rigid-ion Morse (force field) gives Cu2O (Pn-3m) a lowest optical phonon at the zone centre (negative if imaginary) of -32.33 cm⁻¹.